Calculated properties

KAuSn3 (I4mm) by DFT (r2SCAN) -> real part ε1 of the complex permittivity for 633 nm light 2.9, imaginary part of the dielectric function at 633 nm 12